First-principles data

We ran HSE12 on monoclinic Pt<sub>6</sub>Ni<sub>5</sub>Al (100) (space group C2/m) (19.4-Å-thick slab) and found that its density of states within about 0.2 eV of the Fermi energy is 0.200 states/eV per atom, its spin polarisation near the Fermi level is 0.21 % and its maximum spin magnetic moment on a single atom is 1.469 μ_B. We ran r2SCAN+rVV10 on cubic YAg<sub>2</sub>In (110) (space group Fm-3m) (4.9-Å-thick slab) and found that its density of states within about 0.2 eV of the Fermi energy is 0.474 states/eV per atom. When triclinic Nb<sub>3</sub>W<sub>2</sub>Mo<sub>3</sub> (space group P-1) is calculated with optB88-vdW, the density of states within about 0.2 eV of the Fermi energy is 0.482 states/eV per atom. When hexagonal magnesium germanide (Mg<sub>2</sub>Ge) (space group P-62m) is calculated with rVV10, the density of states within about 0.2 eV of the Fermi energy is 0.248 states/eV per atom. We ran r2SCAN on the (110) surface of CaMg2Y3 (space group P4/mmm) (7.9 Å film) and found that its density of states within about 0.2 eV of the Fermi energy is 1.080 states/eV per atom. When rhombohedral BaAgZn<sub>2</sub> (space group R3m) is calculated with r2SCAN, the density of states within about 0.2 eV of the Fermi energy is 0.546 states/eV per atom and the average v<sub>F</sub> is 5.792 10⁵ m/s. We ran r2SCAN on a slab model of the (111) surface of VRu<sub>3</sub> (thickness of about 9 Å, with substitution of the outermost Ru by Ir) (remark: doubtful) and found that its density of states within about 0.2 eV of the Fermi energy is 1.016 states/eV per atom. When a slab model of the (110) surface of CaNbRh<sub>2</sub> (slab thickness of about 9 Å, indexed in the ordered cell, Ca atoms nearest the surface replaced with Li) is calculated with HISS, the density of states within about 0.2 eV of the Fermi energy is 0.670 states/eV per atom. We ran r2SCAN on a slab model of the (110) surface of VRu (thickness ≈ 8 Å) and found that its density of states within about 0.2 eV of the Fermi energy is 0.981 states/eV per atom. When the (001) surface of TaPd3 (space group Pmmn) (9.7 Å film) is calculated with r2SCAN+SOC, the density of states within about 0.2 eV of the Fermi energy is 0.557 states/eV per atom. When monoclinic Ca<sub>2</sub>Pd<sub>2</sub>Au<sub>3</sub> (110) (space group C2/m) (12.0-Å-thick slab) is calculated with HSE06, the density of states within about 0.2 eV of the Fermi energy is 0.259 states/eV per atom. When the (010) surface of Ca3Ga2Ge2 (space group Immm) (11.1 Å film) is calculated with r2SCAN, the density of states within about 0.2 eV of the Fermi energy is 0.373 states/eV per atom. We ran PBEsol on tetragonal Zr<sub>6</sub>PdIn (space group I4/mmm) and found that its density of states within about 0.2 eV of the Fermi energy is 0.823 states/eV per atom, its shear modulus (VRH average) is 39.76 GPa, its isotropic Young's modulus in the Voigt–Reuss–Hill (VRH) scheme is 106.5 GPa, its stiffness matrix element C11 is 130.2 GPa, its stiffness matrix element C12 is 95.20 GPa and its stiffness matrix element C13 is 97.00 GPa. When MgAuSb (space group F-43m) is calculated with r2SCAN+D3(BJ), the density of states within about 0.2 eV of the Fermi energy is 0.134 states/eV per atom. When the (110) surface of MoRu2 (space group C2/m) (7.8 Å film) is calculated with r2SCAN, the density of states within about 0.2 eV of the Fermi energy is 0.929 states/eV per atom. When the (111) surface of Zr3Sn (space group Pm-3m) (10.2 Å film) is calculated with r2SCAN, the density of states within about 0.2 eV of the Fermi energy is 1.086 states/eV per atom. When tetragonal TaCo<sub>4</sub>Ga<sub>3</sub> (space group I4/mmm) is calculated with r2SCAN, the density of states within about 0.2 eV of the Fermi energy is 0.288 states/eV per atom, the spin polarisation near the Fermi level is 12.71 % and the maximum spin magnetic moment on a single atom is 0.826 μ_B. When tetragonal CaY<sub>2</sub>Ru (110) (space group P4/mmm) (9.6-Å-thick slab) is calculated with rev-vdW-DF2, the density of states within about 0.2 eV of the Fermi energy is 0.998 states/eV per atom. When the (10-10) surface of Nb2RuCo3 (space group P63/mmc) (12.4 Å film) is calculated with HSE06, the density of states within about 0.2 eV of the Fermi energy is 0.508 states/eV per atom, the spin polarisation near the Fermi level is 7.13 % and the maximum spin magnetic moment on a single atom is 2.157 μ_B. When hexagonal LaAg<sub>3</sub>Zn<sub>2</sub> (10-10) (space group P6<sub>3</sub>/mmc) (11.8-Å-thick slab) is calculated with HSE06, the density of states within about 0.2 eV of the Fermi energy is 0.399 states/eV per atom. When a slab model of the (110) surface of MnNi<sub>2</sub>Al<sub>3</sub> (thickness of about 8 Å, with substitution of the outermost Al by In) is calculated with HSEsol, the density of states within about 0.2 eV of the Fermi energy is 0.299 states/eV per atom, the spin polarisation near the Fermi level is -13.61 % and the maximum spin magnetic moment on a single atom is 3.710 μ_B. When monoclinic TaMo<sub>2</sub>Si<sub>6</sub> (100) (space group C2/m) (17.8-Å-thick slab) is calculated with r2SCAN, the density of states within about 0.2 eV of the Fermi energy is 0.299 states/eV per atom. When the (101) surface of Ti4NbGe3 (space group I4/mcm) (11.3 Å film) is calculated with HSE12s, the density of states within about 0.2 eV of the Fermi energy is 0.572 states/eV per atom. When Y2PdAs2 (space group P63mc) is calculated with PBEsol, the density of states within about 0.2 eV of the Fermi energy is 0.208 states/eV per atom, the shear modulus (VRH average) is 47.06 GPa, the isotropic Young's modulus in the Voigt–Reuss–Hill (VRH) scheme is 121.5 GPa, the stiffness matrix element C11 is 178.6 GPa, the stiffness matrix element C12 is 93.01 GPa and the stiffness matrix element C13 is 66.47 GPa.